First-principles data

At the HSE06+D3(BJ) level, ZrSHCl (space group R3m, no. 160) shows an average volume per atom of 16 Å3/atom.
At the PBEsol level, VWIrNi (space group Pmmm, no. 47) shows an average volume per atom of 13 Å3/atom.
According to PBEsol, FrRb3Te2 (space group P-4m2) has an average volume per atom of 53 Å3/atom.
According to revTPSS, InAlPSb (space group P222_1, no. 17) has an average volume per atom of 27 Å3/atom.